Calculated properties

## Ti5As3 [P6_3/mcm, no. 193], v_Ti^0 defect (5-fold site), periodic cell with 32 atoms
LDA results
density of states within about 0.4 eV of the Fermi energy: 0.833 states/eV per atom

## Au3Cu [R-3m, no. 166], (11-20) face, 8.5 Å thick film
WC results
remark: doubtful: it includes the strain energy of another functional's geometry
surface energy: 1.65 J m⁻²

## MgPdAg4Au2 [Fmmm]
PET-OMat-S (machine-learned potential) results
V/N: 17.4 Å³/atom

## monoclinic lanthanum orthotantalate [P2_1/c, no. 14], Sn_Ta defect, 1-in-4 replacement
B1WC results
theoretical largest energy gap near the Fermi level: 4.290 eV
theoretical E_LUMO − E_HOMO: 0.000 eV
net spin magnetisation per cell: 1 Bohr magnetons
maximum local spin moment: 0.218 Bohr magnetons

## Cs2Te3 [Immm], Se substituting for Te (4-fold site), 1 in 21
r2SCAN+rVV10 results
theoretical largest energy gap near the Fermi level: 0.958 eV
theoretical E_LUMO − E_HOMO: 0.958 eV

## Nb3Pd [Cmmm, no. 65], (0 1 0) face, 8.7 Å thick film
HSE12s results
work function: 4.26 eV

## Li2AgMnCl6 [P1, no. 1]
r2SCAN results
maximum local spin moment: 3.878 Bohr magnetons

## ordered Ag2CdGeSe0.5S0.5Te3 [Pm, no. 6]
MS1 results
remark: doubtful: it includes the strain energy of another functional's geometry
ΔHf: -0.19 eV/atom

## VAu3 [P4/nmm, no. 129], (1 0 0) face, 4.7 Å thick film
HSE06 results
work function: 4.52 eV

## Fe5CoPd4 [Pmmm, no. 47]
PBEsol results
density of states within about 0.4 eV of the Fermi energy: 0.849 states/eV per atom
spin polarisation near the Fermi level: -54.15 %
maximum local spin moment: 2.953 Bohr magnetons

## YRh2As2 [P4/nmm, no. 129]
PBEsol+DMFT results
largest lasting magnetic moment of any d shell in the paramagnetic regime: 0.112 Bohr magnetons
maximum instantaneous local moment of a d shell: 1.205 Bohr magnetons
quasiparticle mass renormalisation: 1.081

## TaWN [P3m1, no. 156], v_Ta^0 defect, 27-atom supercell, elemental reference states
PBEsol results
remark: doubtful
energy of formation: 0.78 eV

## SrSnS2 [P21/m]
HSE12s results
theoretical band gap: 0.83 eV

## TaAs [P63/mmc], (10-10) surface, 11.6 Å film
r2SCAN+D3(BJ)-ATM results
work function: 4.45 eV

## Ba3Au2Ge4, (001) slab, roughly 9 angstroms thick, using the ordered phase's crystallographic axes, outermost barium atoms replaced by strontium
r2SCAN results
density of states within about 0.2 eV of the Fermi energy: 0.642 states/eV per atom

## MnCoGe [P63/mmc], (10-10) surface, 10.4 Å film
PBEsol results
work function: 4.82 eV

## LaRuCoB2 [I-4m2, no. 119], (1 0 0) face, 11.3 Å thick film
r2SCAN results
density of states within about 0.2 eV of the Fermi energy: 0.502 states/eV per atom

## epsilon-Fe5Al8, Sb_Al defect (12-fold site), 1-in-16 replacement
r2SCAN results
remark: doubtful
net spin magnetisation per cell: 17.39 Bohr magnetons

## ordered In0.4Al0.6N [C2, no. 5], v_N^0 defect (next to 2 Al and 2 In), 30-atom supercell, elemental reference states
PBEsol results
energy of formation: 3.31 eV

## CaZrV2O8 [I-4m2], Ti substituting for V (site 1 of 2), 1 in 6
HISS results
theoretical largest energy gap near the Fermi level: 4.293 eV
theoretical E_LUMO − E_HOMO: 0.000 eV
net spin magnetisation per cell: 1 Bohr magnetons
maximum local spin moment: 0.194 Bohr magnetons

## Ti5Pt3 [P-4m2], Cu substituting for Pt (12-fold site), 1 in 12
r2SCAN+rVV10 results
density of states within about 0.4 eV of the Fermi energy: 0.798 states/eV per atom

## Zn3Ta2O8 [C2/c], Cu substituting for Zn (site 2 of 2), 1 in 6
PBE0 results
theoretical E_LUMO − E_HOMO: 4.185 eV
net spin magnetisation per cell: 1 Bohr magnetons
maximum local spin moment: 0.787 Bohr magnetons

## Cs5HBr4 [I4/mmm, no. 139]
PBEsol results
elastic-constant Debye temperature TD: 116.9 K

## CaMgGa2 [P4/mmm, no. 123], Al_Mg defect, 1-in-8 replacement
PBEsol results
density of states within about 0.4 eV of the Fermi energy: 0.350 states/eV per atom

## ZrZnGa2 [P4/mmm, no. 123]
r2SCAN results
density of states within about 0.4 eV of the Fermi energy: 0.253 states/eV per atom

## SrMgPd2 [R-3m, no. 166], (11-20) face, 4.5 Å thick film
HSE06 results
theoretical band gap: 0.00 eV

## Pd4Hg3 [Immm]
PBEsol results
speed of sound (shear waves, polycrystal): 1.535 km/s
elastic-constant Debye temperature TD: 202.6 K

## Zr2AuAg [P4/mmm, no. 123], (1 1 0) face, 4.3 Å thick film
r2SCAN results
density of states within about 0.2 eV of the Fermi energy: 1.310 states/eV per atom

## ordered MgIn0.8Ga0.2 [P4/mmm, no. 123]
LDA results
density of states within about 0.4 eV of the Fermi energy: 0.375 states/eV per atom

## In3PAsSb [Pm], Cd substituting for In (site 1 of 6), 16.7% Cd
r2SCAN results
theoretical E_LUMO − E_HOMO: 0.000 eV

## ordered Hf0.75Ti0.25Se1.25Te0.75 [P3m1, no. 156], Sb_Se defect (site 5 of 5), 5% Sb doping
r2SCAN+D3(BJ) results
density of states within about 0.4 eV of the Fermi energy: 0.254 states/eV per atom

## MoSi7C8 [I-4m2, no. 119]
PBEsol+SOC results
density of states within about 0.4 eV of the Fermi energy: 0.235 states/eV per atom
maximum local spin moment: 1.043 Bohr magnetons
largest absolute orbital contribution to an atom's magnetic moment: 0.018 Bohr magnetons